According to derived from the RPA on the spins' coupling (on r2SCAN+U's orbitals), popovite (Cu₅O₂(AsO₄)₂) has an EFM − E_AFM for the lowest antiparallel configuration (RPA) of 9.9 meV per magnetic atom.

According to derived from the RPA on the spins' coupling (on r2SCAN+U's orbitals), CaCo₄(TeO₃)₄Br₂ [No. 15] (remark: too small to rank the orders) has an EFM − E_AFM for the lowest antiparallel configuration (RPA) of 2.9 meV per magnetic atom.

At the derived from the RPA on the spins' coupling (on r2SCAN+U's orbitals) level, MnC₄H₂N₈·6H₂O [No. 2] (remark: too small to rank the orders) shows an EFM − E_AFM for the lowest antiparallel configuration (RPA) of 0.2 meV per magnetic atom.

At the derived from the RPA on the spins' coupling (on r2SCAN+U's orbitals) level, Gd₃CuO₆ (gadolinium copper oxide) [No. 2] shows an EFM − E_AFM for the lowest antiparallel configuration (RPA) of 1.6 meV per magnetic atom.

According to derived from the RPA on the spins' coupling (on r2SCAN+U's orbitals), SrMnSeO₆ [No. 149] has an EFM − E_AFM for the lowest antiparallel configuration (RPA) of 9.2 meV per magnetic atom.

At the derived from the RPA on the spins' coupling (on r2SCAN+U's orbitals) level, ZrV₃O₉ (zirconium vanadium oxide) [No. 9] (remark: too small to rank the orders) shows an EFM − E_AFM for the lowest antiparallel configuration (RPA) of 0.5 meV per magnetic atom.

At the derived from the RPA on the spins' coupling (on r2SCAN+U's orbitals) level, fresnoite-type Cs₂V₃O₈ (remark: too small to rank the orders) shows an EFM − E_AFM for the lowest antiparallel configuration (RPA) of 0.0 meV per magnetic atom.

At the derived from the RPA on the spins' coupling (on r2SCAN+U's orbitals) level, Ba₅Cr₅O₁₄ (barium chromium oxide) [No. 164] shows an EFM − E_AFM for the lowest antiparallel configuration (RPA) of 90 meV per magnetic atom.

At the derived from the RPA on the spins' coupling (on r2SCAN+U's orbitals) level, CdCrO(PO₄) [No. 15] shows an EFM − E_AFM for the lowest antiparallel configuration (RPA) of 30 meV per magnetic atom.

At the derived from the RPA on the spins' coupling (on r2SCAN+U's orbitals) level, FeAl2O4 [I41/amd] shows an EFM − E_AFM for the lowest antiparallel configuration (RPA) of 12 meV per magnetic atom.

At the derived from the RPA on the spins' coupling (on r2SCAN+U's orbitals) level, Cu₂MnI₄ (copper manganese iodide) [No. 121] (remark: too small to rank the orders) shows an EFM − E_AFM for the lowest antiparallel configuration (RPA) of -0.4 meV per magnetic atom.

According to derived from the RPA on the spins' coupling (on r2SCAN+U's orbitals), AgMnF₆ (silver manganese fluoride) [No. 2] has an EFM − E_AFM for the lowest antiparallel configuration (RPA) of 13 meV per magnetic atom.

At the derived from the RPA on the spins' coupling (on r2SCAN+U's orbitals) level, SrV₄O₉ (strontium vanadium oxide) [No. 85] shows an EFM − E_AFM for the lowest antiparallel configuration (RPA) of 8 meV per magnetic atom.

According to derived from the RPA on the spins' coupling (on r2SCAN+U's orbitals), Cd₂MnTe₃ (cadmium manganese telluride) [No. 156] has an EFM − E_AFM for the lowest antiparallel configuration (RPA) of 17 meV per magnetic atom.

According to derived from the RPA on the spins' coupling (on r2SCAN+U's orbitals), MgCoAs2O7 [P21/c] (remark: too small to rank the orders) has an EFM − E_AFM for the lowest antiparallel configuration (RPA) of 1.1 meV per magnetic atom.

According to derived from the RPA on the spins' coupling (on r2SCAN+U's orbitals), ZrVO4 [P2/c] (remark: too small to rank the orders) has an EFM − E_AFM for the lowest antiparallel configuration (RPA) of 2 meV per magnetic atom.

At the derived from the RPA on the spins' coupling (on r2SCAN+U's orbitals) level, AgCrS₂ (silver chromium sulfide) [No. 160] (remark: too small to rank the orders) shows an EFM − E_AFM for the lowest antiparallel configuration (RPA) of -1.1 meV per magnetic atom.

At the derived from the RPA on the spins' coupling (on r2SCAN+U's orbitals) level, CaV₄O₉ (calcium vanadium oxide) [No. 85] shows an EFM − E_AFM for the lowest antiparallel configuration (RPA) of 8.4 meV per magnetic atom.

According to derived from the RPA on the spins' coupling (on r2SCAN+U's orbitals), K4MnF6 [R-3c] (remark: too small to rank the orders) has an EFM − E_AFM for the lowest antiparallel configuration (RPA) of 0.0 meV per magnetic atom.

At the derived from the RPA on the spins' coupling (on r2SCAN+U's orbitals) level, cobalt blue (CoAl₂O₄) shows an EFM − E_AFM for the lowest antiparallel configuration (RPA) of 7.9 meV per magnetic atom.

At the derived from the RPA on the spins' coupling (on r2SCAN+U's orbitals) level, NH₄Fe(SO₄)₂ [No. 146] (remark: too small to rank the orders) shows an EFM − E_AFM for the lowest antiparallel configuration (RPA) of 2 meV per magnetic atom.

According to derived from the RPA on the spins' coupling (on r2SCAN+U's orbitals), BaCaVO(PO₄)₂ [No. 14] (remark: too small to rank the orders) has an EFM − E_AFM for the lowest antiparallel configuration (RPA) of 0.1 meV per magnetic atom.

At the derived from the RPA on the spins' coupling (on r2SCAN+U's orbitals) level, CoGa₂O₄ (cobalt gallium oxide) [No. 227] shows an EFM − E_AFM for the lowest antiparallel configuration (RPA) of 6.6 meV per magnetic atom.

According to derived from the RPA on the spins' coupling (on r2SCAN+U's orbitals), VOF₂ [No. 9] has an EFM − E_AFM for the lowest antiparallel configuration (RPA) of 7 meV per magnetic atom.

According to derived from the RPA on the spins' coupling (on r2SCAN+U's orbitals), Fe₁₅O₁₆ (iron oxide) [No. 1] has an EFM − E_AFM for the lowest antiparallel configuration (RPA) of 53 meV per magnetic atom.

According to derived from the RPA on the spins' coupling (on r2SCAN+U's orbitals), Y₃VO₆ (yttrium vanadium oxide) [No. 148] (remark: too small to rank the orders) has an EFM − E_AFM for the lowest antiparallel configuration (RPA) of 0.2 meV per magnetic atom.

According to derived from the RPA on the spins' coupling (on r2SCAN+U's orbitals), olivine FePO₄ [No. 62] has an EFM − E_AFM for the lowest antiparallel configuration (RPA) of 47 meV per magnetic atom.

At the derived from the RPA on the spins' coupling (on r2SCAN+U's orbitals) level, V₄O₅F₇ [No. 1] (remark: too small to rank the orders) shows an EFM − E_AFM for the lowest antiparallel configuration (RPA) of 2 meV per magnetic atom.

At the derived from the RPA on the spins' coupling (on r2SCAN+U's orbitals) level, Li₂MnSiO₄ [No. 31] (remark: too small to rank the orders) shows an EFM − E_AFM for the lowest antiparallel configuration (RPA) of 4.5 meV per magnetic atom.

At the derived from the RPA on the spins' coupling (on r2SCAN+U's orbitals) level, CoSeO₄·5H₂O [No. 2] (remark: too small to rank the orders) shows an EFM − E_AFM for the lowest antiparallel configuration (RPA) of 0.1 meV per magnetic atom.

According to derived from the RPA on the spins' coupling (on r2SCAN+U's orbitals), MnNbOF₅·4H₂O [No. 4] (remark: too small to rank the orders) has an EFM − E_AFM for the lowest antiparallel configuration (RPA) of 0.5 meV per magnetic atom.

According to derived from the RPA on the spins' coupling (on r2SCAN+U's orbitals), K₂NiO₂ (potassium nickel oxide) [No. 139] has an EFM − E_AFM for the lowest antiparallel configuration (RPA) of 7 meV per magnetic atom.